## an O vacancy with added NH near the interface of orthorhombic HfO2(100) on amorphous SiO2, 0.7 Å into the orthorhombic HfO2 from interface 1
DFT-r2SCAN results
remark: one site in one model; a metastable level in HSE06; the passivant doesn't stay bonded at the defect; its depth differs with its charge; the same calculation in HSE06 missed its lab check
thermodynamic transition level (+4/+3) with respect to the valence band maximum of orthorhombic HfO2: 1.45 eV
thermodynamic transition level (+3/+2) with respect to the valence band maximum of orthorhombic HfO2: 1.14 eV
thermodynamic transition level (+2/+1) with respect to the valence band maximum of orthorhombic HfO2: 1.76 eV

## O vacancy near the interface of orthorhombic HfO2(100) on amorphous Al2O3, a-Al2O3 side, 4.2 Å from interface 1, site with 3 Al nearest neighbors
HISS results
remark: one site in one model; not converged with the cell's size; a lower structure may be missing; the same calculation in HSE06 missed its lab check
thermodynamic transition level (+2/0) with respect to the valence band maximum of orthorhombic HfO2: 4.39 eV